We ran MACE-MPA-0 (machine-learned potential) on orthorhombic Al5Ir6Zr in No. 65 and found that its bulk modulus K is 249 GPa.
When neutral S_Se in a sheet of S4Se2Sn3 (36-site supercell) is calculated with DFT (r2SCAN) (remark: doubtful), the CBM depth below vacuum is 5.11 eV.
When neutral Va_Pt (next to 4 Cu and 8 Pt) in tetragonal CuInPt6 in No. 123 (32-site supercell) is calculated with OFR2 (remark: doubtful: the average over energy may be far from the value at the Fermi level itself, and can even change the other way), the density of states within about 0.4 eV of the Fermi energy is 0.837 states/eV per atom.
When neutral La_i in tetragonal La5SnZn2 in No. 140 (32-atom cell, μ_i = μ_i(pure element)) is calculated with MS-PBEl (remark: doubtful: it includes the strain energy of another functional's geometry), the energy of formation is 0.98 eV.
When the (100) surface of Zr5TiC6 in C2/m (20.8 Å film) is calculated with DFT (r2SCAN), the surface energy σ is 1.61 J m⁻².
When a sheet of Bi3SbS2Te4 in Pm (1 layer) is calculated with HSE06+D3, the theoretical lowest direct bandgap is 1.448 eV.
We ran DFT-PBEsol on Mo substituting for V in TaV2Ge6 in C222 (1 in 8) and found that its density of states within about 0.4 eV of the Fermi energy is 0.450 states/eV per atom.
When monoclinic Al2As5B2In (010) in No. 8 (3.8 Å thin film) is calculated with DFT-PBEsol, the CBM depth below vacuum is 4.18 eV.
When a (101) film of TaAl6 (about 8 Å thick ({771} on the underlying cubic axes), with In for the outermost Al) is calculated with DFT-PBEsol, the density of states within about 0.2 eV of the Fermi energy is 0.536 states/eV per atom.
When the (001) surface of SrCuO4 in P-1 (18.4 Å film) is calculated with LDA+U, the work function is 4.96 eV.
We ran DFT-PBEsol on monoclinic Al3As5GaIn (010) in No. 8 (8.1 Å thin film) and found that its surface energy σ is 0.71 J m⁻².
When Mg5Pd in P4/mmm is calculated with DFT (r2SCAN), the density of states within about 0.4 eV of the Fermi energy is 0.335 states/eV per atom.
When Sb_Bi in a sheet of BiMgZn (1 out of 8) is calculated with DFT (LDA) (remark: doubtful), the work function is 4.05 eV.
When orthorhombic Cu3SbSe4 in No. 31 is calculated with hybrid DFT (HSE06), the density of states within about 0.4 eV of the Fermi energy is 0.086 states/eV per atom.
When Ti substituting for Si (site 2 of 3) in orthorhombic BaSi2 in Pnma (1 in 16) is calculated with EV93, the total magnetic moment per cell is 2.001 Bohr magnetons and the largest local spin magnetic moment μ_spin is 1.012 Bohr magnetons.
When monoclinic AsNbPTa in No. 8 is calculated with r2SCAN+rVV10 (remark: doubtful: it includes the strain energy of another functional's geometry), the E_form is -0.88 eV/atom.
We ran DFT (r2SCAN) on a neutral Al vacancy (site 4 of 4) in Ga3Al4P6As in R3m (42-atom cell) (remark: doubtful: the moment doesn't fit the electron count, so bands are partly filled on this k-mesh) and found that its total magnetic moment per cell is 2.75 Bohr magnetons and its largest local spin magnetic moment μ_spin is 0.393 Bohr magnetons.
We ran hybrid DFT (HSE06) on hexagonal La3Ni2RhSn3 (10-10) in No. 189 (6.4 Å thin film) and found that its density of states within about 0.2 eV of the Fermi energy is 0.453 states/eV per atom.
We ran DFT-PBEsol on tetragonal Ag2GeMgSe4 (100) in No. 82 (8.9 Å thin film) and found that its surface energy σ is 0.48 J m⁻².
We ran TM on Ti8TaWCo6 in I4/mmm and found that its density of states within about 0.4 eV of the Fermi energy is 1.105 states/eV per atom.
We ran DFT (LDA) on neutral As_N (site 2 of 3) in monoclinic AsGa2N in No. 6 (24-atom cell, μ_i = μ_i(pure element)) (remark: doubtful: it includes the strain energy of another functional's geometry) and found that its energy of formation is 0.01 eV.
When neutral Va_In in tetragonal AlInMg in No. 129 (54-atom cell, μ_i = μ_i(pure element)) is calculated with mBEEF (remark: doubtful: it includes the strain energy of another functional's geometry), the energy of formation is 0.47 eV.
We ran r2SCAN+D3(BJ) on P substituting for S (site 2 of 2) in TiSn4S2Se8 in P3m1 (1 in 6) and found that its substitution energy is 2.10 eV.
We ran hybrid DFT (HSE06) on Ag_Fe in CsCl-type iron monosilicide (3.7% Ag doping) (remark: doubtful) and found that its density of states within about 0.4 eV of the Fermi energy is 0.126 states/eV per atom.
We ran WC on tetragonal magnesium telluride (100) in No. 136 (3.9 Å thin film) and found that its valence band maximum below the vacuum level is 5.73 eV.
When neutral Va_Mg (site 1 of 3) in tetragonal CaMg6O8Zn in No. 123 (32-atom cell, μ_i = μ_i(pure element)) is calculated with DFT (r2SCAN), the energy of formation is 9.18 eV.
We ran MEAM (force field) on tetragonal PtV (110) in No. 123 (5.7 Å thin film) and found that its surface energy σ is 2.79 J m⁻².
We ran MEAM (force field) on the (100) surface of Co2Pt in Pnma (10.3 Å film) and found that its surface energy σ is 2.25 J m⁻².
We ran DFT-PBEsol on rhombohedral CuRh3 (10-10) in No. 166 (7.7 Å thin film) and found that its surface energy σ is 2.61 J m⁻².
We ran DFT (r2SCAN) on tetragonal As4BeGe2Zn (100) in No. 82 (8.3 Å thin film) and found that its valence band maximum below the vacuum level is 5.15 eV.
We ran DFT (LDA) on monoclinic Mo2O9Zn3 in No. 11 (remark: doubtful: it includes the strain energy of another functional's geometry) and found that its E_form is -2.03 eV/atom.
When Pd_Pt in tetragonal CoCu2Pt in No. 99 (1 out of 8) is calculated with DFT-PBEsol, the substitution energy is 0.21 eV.